First-principles data

When the etch step (*O)SiF3 + CH3F(g) → *OCH3 + SiF4(g) (CH3F breaking the last Si-O back bond; once the site has reacted with 1 HF) on OH-terminated α-quartz SiO2(0001) (geminal silanols, 9.7 OH/nm²) (1.44 nm² surface cell) is calculated with rev-vdW-DF2//r2SCAN+rVV10 (remark: not checked against measurements), the binding energy of the reactant to the surface (negative if bound) is -0.37 eV and the net energy change from separated reactants to separated products at the best site located is 0.07 eV.